Computed values

Q: What does DFT-r2SCAN give for neutral antisite W on the Ta sublattice (WTa) in Ta3W4 (space group R3) (periodic cell with 35 atoms)?
A: The average DOS within approximately ±0.4 eV of the Fermi level is 0.544 states/eV per atom.

Q: What does MACE-MPA-0 (machine-learned potential) give for neutral antisite Cd on the Mg sublattice (CdMg) (site 2 of 3) in Mg6CdZnO8 (space group P4/mmm) (32-atom supercell, elemental reference states)?
A: The E_form is 4.23 eV.

Q: What does PBE+D3(BJ) give for W2SSe3 (space group P3m1)?
A: The a-axis lattice constant is 3.249 Å and the unit-cell edge length c is 12.62 Å.

Q: What does DFT-PBE give for HfTaC2(11-20) (space group R-3m) (9.6 Å thin film)?
A: The work function φ is 3.44 eV.